Stillinger-Weber (force field) gives Cd3Hg2Se5 in I-4m2 (+2% uniaxial strain along [100]) an energy relative to the unstrained cell of 2.356 meV/atom and a uniaxial stress, positive in tension of 1.351 GPa. GFN1-xTB (tight binding) predicts that body-centered cubic wolfram (+2.25% axial strain in the [110] direction) has an energy relative to the unstrained cell of 9.423 meV/atom and a uniaxial stress, positive in tension of 7.516 GPa. SevenNet-l3i5 (machine-learned potential) predicts that gamma-dimagnesium silicate ((110) in-plane biaxial strain of +2%) has an energy relative to the unstrained cell of 8.348 meV/atom and a mean in-plane stress, positive in tension of 6.794 GPa. AM05 predicts that 2H delafossite silver aluminum oxide (+2.25% axial strain in the [11̄00] direction) has an energy relative to the unstrained cell of 4.228 meV/atom and a uniaxial stress, positive in tension of 5.653 GPa.